TaC (Fm-3m, #225), sodium impurity atoms dissolved, Δμi ≤ 0 and vacancy E_f ≥ 0 as the only bounds on the rich limits, no limits from other compounds
functional: r²SCAN
remark: this method missed its lab check
equilibrium activation energy of diffusion by Ta vacancies, from its most stable site (Ta-rich): 8.07 eV
equilibrium activation energy of diffusion by Ta vacancies, from its most stable site (C-rich): 7.44 eV